Within DFT-r2SCAN, tetragonal CaGaSi (space group I41md) is found to have a net magnetic moment μ of 0.0 Bohr magnetons per atom.
monoclinic Cs6LaSc(AsO4)4 (space group P2/m) was studied in DFT-r2SCAN, where its net magnetic moment μ equals 0.0 Bohr magnetons per atom.
orthorhombic scandium oxyfluoride (space group Pbca) was studied in r²SCAN+rVV10, where its net magnetic moment μ equals 0.0 Bohr magnetons per atom.
monoclinic K2CuRhCl6 (space group C2/m) was studied in rev-vdW-DF2, where its net magnetic moment μ equals 0.0 Bohr magnetons per atom.
Within DFT-r2SCAN, YTiO3Br (space group C2/m) is found to have a net magnetic moment μ of 0.0 Bohr magnetons per atom.
Within DFT-r2SCAN, cubic Pb3CdF8 (space group Pm-3m) is found to have a net magnetic moment μ of 0.0 Bohr magnetons per atom.
NaVO2(OH)2 (space group Pbcn) was studied in DFT-r2SCAN, where its net magnetic moment μ equals 0.0 Bohr magnetons per atom.
Within r²SCAN+rVV10, trigonal cadmium fluoride (space group P-3m1) is found to have a net magnetic moment μ of 0.0 Bohr magnetons per atom.
Cu2SnCl4 (space group I422) was studied in r²SCAN+rVV10, where its net magnetic moment μ equals 0.0 Bohr magnetons per atom.
Within r²SCAN+rVV10, rhombohedral NaSr4N2I3 (space group R-3m) is found to have a net magnetic moment μ of 0.0 Bohr magnetons per atom.
Within r²SCAN+U, heterogenite (cobalt oxyhydroxide) (space group R-3m) is found to have a net magnetic moment μ of 0.0 Bohr magnetons per atom.
Within DFT-r2SCAN, tetragonal Y3BiO4Br4 (space group P4mm) is found to have a net magnetic moment μ of 0.0 Bohr magnetons per atom.